Calculated properties

According to r²SCAN, Ca3ZnIn12 (space group P4/mmm, No. 123) has a n(Zn 3d) per atom summed over filled states of 10, a mean energy of the filled zinc 3d states measured from the Fermi level of -7.55 eV, a n(In 5s) per atom summed over filled states of 1.3, a mean energy of the filled indium 5s states measured from the Fermi level of -4.99 eV, a n(In 5p) per atom summed over filled states of 2.1 and a mean energy of the filled indium 5p states measured from the Fermi level of -2.96 eV.
According to r²SCAN, Nb14RhPt (space group Cmmm, No. 65) has an ωp of 5.24 eV, an rms band velocity at the Fermi level of 4.73 ×10⁵ m/s, a ρλ of 9.20 ×10⁻¹⁶ Ω m², a lowest Drude plasma frequency of 4.57 eV, a maximum plasma frequency of 5.93 eV and a ρλ product along the best axis of 7.40 ×10⁻¹⁶ Ω m².